Crystal  Space group  System  Functional  net μ<sub>spin</sub> per cell [μB]  Highest spin magnetic moment among all atomic sites [μB]
MgZn2O3  R3  Cu substituting for Zn (site 2 of 2), 1 in 8  r2SCAN  0.999  0.688